Computed values

r2SCAN+rVV10 run on polar o-HfO₂ with 6.25% of the cations replaced by Ce, (001) layer biaxially strained by -3%, one Hf₃₀Ce₂O₆₄ quasirandom cell, no configurational averaging finished: average QTAIM atomic charge of Ce = 2.40 e, average QTAIM atomic charge of Hf = 2.72 e, average QTAIM atomic charge of O = -1.35 e
r2SCAN+rVV10 run on polar o-Hf₀.₅Zr₀.₅O₂ with 6.25% of the cations replaced by Ce, (111) layer biaxially strained by 0%, one Hf₁₅Zr₁₅Ce₂O₆₄ quasirandom cell, no configurational averaging finished: average QTAIM atomic charge of Ce = 2.41 e, average QTAIM atomic charge of Hf = 2.73 e, average QTAIM atomic charge of Zr = 2.69 e, average QTAIM atomic charge of O = -1.35 e
r2SCAN+rVV10 run on polar orthorhombic (Pca21) ZrO2 with Ce on 6.25% of the cation sites, with the dopants filling adjacent cation planes in turn, normal to the polar phase's b axis, stress-free, Zr30Ce2O64 cell finished: average QTAIM atomic charge of Ce = 2.41 e, average QTAIM atomic charge of Zr = 2.69 e, average QTAIM atomic charge of O = -1.34 e
r2SCAN+rVV10 run on Ce-substituted ZrO₂ with the tetragonal P42/nmc structure and an Ce cation fraction of 12.5%, epitaxial constraint: polar phase (111), biaxial strain +2%, orientation of lowest energy for this phase, 1 SQS, Zr₂₈Ce₄O₆₄ (remark: the tetragonal cell is distorted, and is tetragonal only on average) finished: average QTAIM atomic charge of Ce = 2.42 e, average QTAIM atomic charge of Zr = 2.69 e, average QTAIM atomic charge of O = -1.33 e